When trigonal AlAsGeSe (P3m1, trigonal) (using the AlAsSiSe cell parameters) is calculated with MACE-MPA-0+D3(BJ) (machine-learned potential), the lowest optical phonon at the zone centre (negative if imaginary) is 48.80 cm⁻¹.
We ran PET-MAD-S 1.6+D3(BJ) (machine-learned potential) on triclinic HHgCl$_{3}$ (P-1, triclinic) and found that its lowest optical phonon at the zone centre (negative if imaginary) is 24.86 cm⁻¹.
When tetragonal Mg$_{4}$GeSe$_{5}$ (I4/m, tetragonal) (+1% isotropic strain within the (001) plane) is calculated with TPSS, the energy relative to the unstrained cell is 1.180 meV/atom and the mean in-plane stress, positive in tension is 1.401 GPa.
We ran GGA-PBEsol on monoclinic Hg$_{4}$Mg$_{2}$Se$_{5}$S (Cm, monoclinic) (+1.5% isotropic strain within the (100) plane) (remark: without LO-TO splitting) and found that its highest zone-center phonon is 326 cm⁻¹.